[harmonic transition-state theory on rev-vdW-DF2] splitting of CH3CCHCCH* into CH3CCHC* + CH* on the mixed nickel/silicon-terminated NiSi(111) surface (remark: this method missed its lab check on barriers): log10 of the forward rate constant in s⁻¹ at 200 °C = -4.2, log10 of the forward rate constant in s⁻¹ at 300 °C = -1.1, log10 of the forward rate constant in s⁻¹ at 400 °C = 1.1, log10 of the reverse reaction rate per site in s⁻¹ at unit coverages and 300 °C = 1.0